{"formula": "LaNi2Ga(10-10) slab", "sg": "P63/mmc, no. 194", "case": "7.2 Å film", "xc": "DFT-HSE06", "work function φ [eV]": 3.25}
{"formula": "Ag4Cu3Al(11-20) slab", "sg": "R3m, no. 160", "case": "4.2 Å film", "xc": "DFT-PBEsol", "work function φ [eV]": 4.49}
{"formula": "YScInN3", "sg": "C2, no. 5", "case": "Ti_In defect (site 1 of 2), 1 in 6", "xc": "OFR2", "theoretical max. energy gap near EF [eV]": 1.220, "theoretical HOMO-LUMO gap [eV]": 0.000}
{"formula": "Zr3In2Al(110) slab", "sg": "P4/mmm, no. 123", "case": "4.4 Å film", "xc": "DFT (LDA)", "DOS within ~0.2 eV of EF [states/eV per atom]": 1.954}
{"formula": "Pd4Ni4Pt", "sg": "I4/mmm, no. 139", "xc": "PBEsol+DMFT", "largest persistent d-electron local moment in the paramagnet [μ_B]": 0.528, "largest equal-time local magnetic moment of any d shell [μ_B]": 1.056, "quasiparticle mass renormalization": 2.122}
{"formula": "Y3CoTe(110) slab", "sg": "P21/m, no. 11", "case": "6.9 Å film", "xc": "DFT-r2SCAN", "work function φ [eV]": 3.13}
{"formula": "Hf5Sb3", "sg": "Fmmm, no. 69", "case": "neutral V_Hf defect (11-fold site), 32-atom cell", "xc": "DFT-PBEsol", "DOS within ~0.4 eV of EF [states/eV per atom]": 0.561}
{"formula": "CaZn2GaAl", "sg": "Imm2, no. 44", "xc": "r2SCAN+rVV10", "remark": "doubtful: it includes the strain energy of another functional's geometry", "E_form [eV atom⁻¹]": -0.38}